{"formula": "the gas-phase abstraction Mo((CH3)3CN)2(N(CH3)2)2 + H → Mo(CH3C(CH2)(CH3)N)((CH3)3CN)(N(CH3)2)2 + H2", "xc": "PBE0-D3(BJ)//ωB97X-D3(BJ)", "remark": "the same calculation in ωB97M-V missed its lab check on activation energies", "ΔH‡ (298 K, doublet path, vs. separated reactants) [kJ/mol]": 26.6}